(11-20) CoSrSeO6 surface (P312, no. 149), 4.9-Å-thick slab; r²SCAN+rVV10; ionization potential (IP): 7.1 eV
(100) GeO2 surface (Pnma, no. 62), 4.8-Å-thick slab; HSE12; ionization potential (IP): 8.8 eV
(001) LiO surface (Pnma, no. 62), 9.2-Å-thick slab; GGA-PBEsol; ionization potential (IP): 3.9 eV
CsKNa2Te2 (P-3m1), (11-20) surface, 10.7 Å film; MS-PBEl; ionization potential (IP): 3.9 eV
InSbSeTe2 (R-3m, no. 166), freestanding sheet, 1L; r²SCAN+rVV10 (remark: doubtful); ionization potential (IP): 5.6 eV
O3-NiO2, freestanding sheet, 1L; HSE06+D3; ionization potential (IP): 9.9 eV
(100) TiSrN2 surface (P4/nmm, no. 129), 9.6-Å-thick slab; GGA-PBEsol; ionization potential (IP): 3.4 eV
V2MgCl6 (C2/m, no. 12), freestanding sheet, 1L; DFT-LDA (remark: not the ground state); ionization potential (IP): 4.6 eV